At the r²SCAN-L level, Pd$_6$CdGa (P$\bar{6}$m2) (remark: doubtful: the cell and its end members may not have kept one structure) shows a mixing enthalpy with respect to P63/mmc Pd$_3$Cd and P63/mmc Pd$_3$Ga of 17.58 meV atom⁻¹.